Simulation summary

ωB97M-V//ωB97X-D3(BJ) gives the gas-phase reaction Si(CH3)2(N(CH3)2)2 + Si(CH3)(OSiH3)3 → Si(CH3)3(N(CH3)2) + Si(OSiH3)3(N(CH3)2) (second reactant: a molecular model of a methyl; surface modeled: a low-k organosilicate) a κ_Eck at 100 °C for the highest-lying TS of 1, a κ_Eck at 200 °C for the highest-lying TS of 1, a κ_Eck at 300 °C for the highest-lying TS of 1 and a κ_Eck at 400 °C for the highest-lying TS of 1.
optB88-vdW//r²SCAN+rVV10 predicts that the reaction nPrCOOH → C4H7O* + O* + H* (in which further bonds part too; nPrCOOH = butanoic acid) on clean W(110) (lateral cell area: 1.13 nm²) (remark: r2SCAN+rVV10 missed its lab check on barriers) has a transition-state energy relative to the separated reactants of -1.31 eV.